First-principles data

Calculations on NiSi in Fm-3m with WC yield a density of states within about 0.2 eV of the Fermi level of 0.577 states/eV per atom and a mean Fermi velocity of 8.057 10⁵ m/s.

With DFT-r2SCAN, we obtain for BaCaCu$_{2}$P$_{2}$ in P-3m1 a density of states within about 0.2 eV of the Fermi level of 0.154 states/eV per atom.

With DFT (LDA), we obtain for AgPdH$_{3}$ in P6$_{3}$/mmc (with the lattice vectors of KPdH$_{3}$) a density of states within about 0.2 eV of the Fermi level of 0.119 states/eV per atom.

With DFT-PBEsol, we obtain for Hf$_{4}$InPC$_{2}$ in P-6m2 a density of states within about 0.2 eV of the Fermi level of 0.389 states/eV per atom.

With HISS+SOC, we obtain for AlLaZnIn2 in I-4m2 (on the lattice of MgLaZnIn2) a density of states within about 0.2 eV of the Fermi level of 0.338 states/eV per atom.

With AM05, we obtain for MoV$_{2}$C$_{2}$ in R-3m (with the lattice vectors of TiV$_{2}$C$_{2}$) a density of states within about 0.2 eV of the Fermi level of 0.739 states/eV per atom.

Calculations on Lu3N2 in P-3m1 (on the lattice of Sc3N2) with DFT-r2SCAN yield a density of states within about 0.2 eV of the Fermi level of 0.245 states/eV per atom, a Drude plasma energy (mean over directions) of 3.810 eV, a Drude plasma energy (in the basal plane) of 4.424 eV, a Drude plasma energy (along c) of 2.100 eV, a resistivity times mean free path, ρλ (mean over directions) of 19.55 10⁻¹⁶ Ω m² and a resistivity times mean free path, ρλ (in the basal plane) of 14.44 10⁻¹⁶ Ω m².

Calculations on Hf$_{2}$Mo in I4/mmm with DFT-HSE06 yield a density of states within about 0.2 eV of the Fermi level of 0.990 states/eV per atom and a mean Fermi velocity of 4.180 10⁵ m/s.